Crystal; Space group; Case; Functional; Remark; Result
bare β-Si3N4(0001); -; "O atom (in C3H7O; bonded to C, and to Si of the surface) of reacted AlMe2(OiPr) (split into Al (on N), 2 × CH3 (on Si) and C3H7O (on Si)), coverage 0.67 per nm²"; r²SCAN ΔSCF on r²SCAN+rVV10 geometries; "not checked against measurements; the surface is metastable, as it has a lower form; other products may be lower"; "BE(O 1s) − BE(O 1s of O bonded to C and Al in AlMe2(OiPr) gas) 0.64 eV; initial-state part of the O 1s shift (relative to O bonded to C and Al in gaseous AlMe2(OiPr)) 1.88 eV; final-state (screening) part of the O 1s shift (relative to O bonded to C and Al in gaseous AlMe2(OiPr)) -1.24 eV"
SiO2 on Si(001); -; "O atom (bonded to 2 Si at 1.62 Å with an angle of 131°; 3.7 Å from the defect's centre; 2.9 Å into the amorphous SiO2 from the interface) at a Si dangling bond (backed by three Si, a model of the Pb1 centre) with added F (charge 0; at the interface) in a stack"; HSE06 ΔSCF; "atoms' shifts narrowly missed their lab check; one small model of the interface"; EB − ⟨EB⟩ for O 1s (average taken inside the amorphous SiO2 without the defect) -0.29 eV
clean monoclinic HfO2(-111) surface; -; "O atom (bonded to C and Si, and to Hf of the surface; one of 3 alike) of intact adsorbed Si(OEt)4, adsorption density 0.76 nm⁻²"; r²SCAN ΔSCF on r²SCAN+rVV10 geometries; not checked against measurements; "O 1s XPS chemical shift with respect to gaseous tetraethyl orthosilicate (O bonded to C and Si) 0.27 eV; initial-state part of the O 1s shift (relative to O bonded to C and Si in gaseous Si(OEt)4) 1.79 eV; final-state (screening) part of the O 1s shift (relative to O bonded to C and Si in gaseous Si(OEt)4) -1.52 eV"
m-HfO2(001)/a-SiO2 heterostructure; -; "O atom (bonded to 2 Hf at 1.92 to 1.95 Å with an angle of 131°; 5.0 Å from the defect's centre; 0.2 Å into the monoclinic HfO2 from the interface) at interstitial H (charge -1; 1.5 Å into the amorphous SiO2 from the interface) in a stack"; r²SCAN ΔSCF on HSE06 geometries; "atoms' shifts narrowly missed their lab check; one small model of the interface; atoms move off their sites"; O 1s BE shift vs. the mean BE inside defect-free m-HfO2 -1.41 eV
Ga-Zn-O in the amorphous phase (Ga:Zn at. ratio 5:1); -; "O atom (neighbours Ga at 1.92 Å (which has 5 O), Ga at 1.96 Å (5 O), Zn at 1.96 Å (4 O), Zn at 2.18 Å (4 O); 2.53 Å from the defect) at interstitial H (charge -1; as H on metal; nearest metals Zn at 1.7 Å, Ga at 1.7 Å, Zn at 2.8 Å, Ga at 3.1 Å and Ga at 3.1 Å)"; HSE06 ΔSCF on r²SCAN geometries; "not checked against measurements; a learned potential made the glass; usually not the lowest form at this charge; without the cell's charged background, about 0.2 eV higher per unit of positive charge"; ΔBE(O 1s) relative to the O mean in the defect-free film -0.90 eV
pristine bixbyite-type In2O3(111); -; "O atom (in HO2; bonded to O, and to 2 In of the surface) of reacted H2O2 (split into HO2 (on In) and H (on O)), adsorption density 0.56 nm⁻²"; r²SCAN ΔSCF on r²SCAN+rVV10 geometries; "not checked against measurements; other products may be lower; less sure, as electrons probably drifted into a level that the hole pulls down"; "ΔBE(O 1s) vs. O bonded to H and O in H2O2(g) -3.60 eV; final-state effect on the O 1s CLS relative to gaseous H2O2 (O bonded to H and O) -3.23 eV"
hexagonal La2O3; P-3m1; Zr on La's site, charge -1, atom: O with 5 La at 2.48 to 2.81 Å, 3.4 Å from the defect; r²SCAN ΔSCF; such values missed their lab check; "O 1s binding energy shift with respect to the corresponding site in the pristine bulk -0.30 eV; O 1s core-level binding energy shift relative to the average over O sites in the perfect crystal -0.56 eV; initial-state contribution to the O 1s core-level shift relative to the same site in the perfect crystal -0.27 eV; ΔEB(O 1s) due to final-state effects (vs. the same site in the pristine host) -0.03 eV"
a-Al2O3-coated a-InGaZn4O7; -; "O atom (bonded to 2 Al at 1.73 to 1.78 Å and 1 Zn at 1.91 Å; 2.9 Å from the defect's centre; 0.8 Å into the amorphous Al2O3 from the interface) at an O vacancy with added 2 H (charge +2; 0.1 Å into the amorphous Al2O3 from the interface) in a stack"; PBEsol ΔSCF on HSE06 geometries; "atoms' shifts narrowly missed their lab check; one small model of the interface; includes a wider rearrangement of the stack; atoms move off their sites"; "EB − ⟨EB⟩ for O 1s (average taken inside the amorphous Al2O3 without the defect) 0.32 eV; ΔE_init(O 1s) relative to the mean binding energy inside defect-free a-Al2O3 0.64 eV; final-state shift ΔEFS(O 1s) vs. the mean line inside a-Al2O3 without the defect -0.32 eV"
non-crystalline In–Ga–Zn oxide with [In]:[Ga]:[Zn] = 1:4:1; -; "O atom (of a hydroxyl; neighbours Ga at 1.97 Å (which has 4 O), Ga at 2.04 Å (4 O), Zn at 2.09 Å (4 O); H at 1.002 Å; 1.0 Å from the defect) at interstitial H (charge -1; as a hydroxyl; nearest metals Ga at 2.3 Å, Zn at 2.6 Å, Ga at 2.6 Å, In at 2.8 Å and Zn at 2.9 Å)"; r²SCAN ΔSCF; "a learned potential made the glass; metals trap two of the electrons, and in HSE06 such forms are almost never as stable as charge +1; includes a lasting rearrangement of the glass; without the cell's charged background, about 0.2 eV higher per unit of positive charge"; ΔBE(O 1s) relative to the O mean in the defect-free film 1.87 eV
non-crystalline In–Ga–Zn oxide with [In]:[Ga]:[Zn] = 3:1:1; -; "O atom (neighbours Ga at 1.84 Å (which has 4 O), Ga at 1.98 Å (5 O), In at 2.14 Å (6 O); 2.47 Å from the defect) at interstitial H (charge -1; as H on metal; nearest metals Ga at 1.8 Å, In at 1.9 Å, Zn at 3.0 Å, In at 3.4 Å and In at 3.4 Å)"; LAK ΔSCF on r²SCAN geometries; "not checked against measurements; a learned potential made the glass; usually not the lowest form at this charge; without the cell's charged background, about 0.2 eV higher per unit of positive charge"; ΔBE(O 1s) relative to the O mean in the defect-free film -0.09 eV
amorphous In-Ga oxide (In:Ga = 2:1); -; O atom (of those within 4 Å) whose 1s level changes most at an O vacancy (charge 0); r²SCAN ΔSCF; "not checked against measurements; a learned potential made the glass; some sites may ionize in a larger cell; some sites aren't minima in HSE06; some sites include a lasting rearrangement of the glass"; "O 1s core-level shift (CLS) averaged over 29 sites and referenced to the mean O binding energy in the defect-free film 0.04 eV; O 1s core-level shift (CLS) from the mean O 1s BE of the defect-free film, minimum across 29 sites -0.62 eV; maximum ΔEB(O 1s) over 29 sites, referenced to the mean for O in the defect-free film 0.87 eV; 1-sigma scatter of the oxygen 1s core-electron binding energy shift (ΔCEBE) across 29 sites 0.41 eV; O 1s core-level shift (CLS) from the mean O 1s binding energy of the defect-free film, averaged over the 4 sites with 2 In and 1 Ga nearest neighbours -0.38 eV; O 1s core-level shift (CLS) from the mean O 1s binding energy of the defect-free film, averaged over the 6 sites with 2 In and 2 Ga nearest neighbours 0.16 eV"
amorphous SiO2 with an orthorhombic Hf0.5Zr0.5O2(100) overlayer; -; "O atom (bonded to 2 Zr at 2.06 to 2.22 Å and 2 Hf at 2.11 to 2.38 Å; 2.7 Å from the defect's centre; 2.9 Å into the orthorhombic Hf0.5Zr0.5O2 from the interface) at an O vacancy (charge +2; 4.5 Å into the orthorhombic Hf0.5Zr0.5O2 from the interface) in a stack"; r²SCAN ΔSCF on HSE06 geometries; "atoms' shifts narrowly missed their lab check; one small model of the interface; the alloy is an ordered stand-in"; chemical shift of the O 1s line relative to its mean in defect-free orthorhombic Hf0.5Zr0.5O2 0.66 eV
alpha-Al2O3; R-3c; Y on Al's site next to Zn on Al's site, charge -1, atom: O with 2 Al at 1.75 to 1.83 Å, 1 Y at 2.04 Å and 1 Zn at 2.18 Å, 2.0 Å from the defect; PBEsol ΔSCF on r²SCAN geometries; such values missed their lab check; O 1s XPS chemical shift relative to the defect-free host -1.32 eV
cubic Y2O3; Ia-3; Ca on Y's site next to Ge on Y's site, charge 0, on the Y site with 6 O at 2.25 to 2.33 Å, atom: O with 1 Ge at 1.80 Å, 2 Y at 2.48 Å and 1 Ca at 2.62 Å, 1.8 Å from the defect; PBEsol ΔSCF on r²SCAN geometries; such values missed their lab check; O 1s XPS chemical shift relative to the defect-free host 0.76 eV
non-crystalline In–Ga–Zn oxide with [In]:[Ga]:[Zn] = 2:3:1; -; "O atom (of those within 4 Å) whose 1s level changes most at an O vacancy holding one H (charge -1; with two electrons trapped on metals)"; HSE06 ΔSCF on r²SCAN geometries; "not checked against measurements; a learned potential made the glass; without the cell's charged background, about 0.2 eV higher per unit of positive charge; some sites may ionize in a larger cell; some sites aren't minima in HSE06; some sites include a lasting rearrangement of the glass; most sites are probably less stable than at charge +1"; "O 1s core-level shift (CLS) from the mean O 1s binding energy of the defect-free film, averaged over the 3 sites with 1 In and 2 Ga nearest neighbours -0.39 eV; mean O 1s core-level binding-energy shift over the 3 sites bonded to 1 In, 1 Ga and 1 Zn (relative to the O mean in the defect-free film) -0.38 eV"
rhombohedral LaAlO3; R-3c; Hf on Al's site next to N on O's site, charge 0, atom: O with 1 Al at 1.84 Å, 1 Hf at 2.04 Å and 4 La at 2.47 to 3.05 Å, 2.0 Å from the defect; HSE06 ΔSCF on r²SCAN geometries; such values missed their lab check; O 1s XPS chemical shift relative to the defect-free host 0.20 eV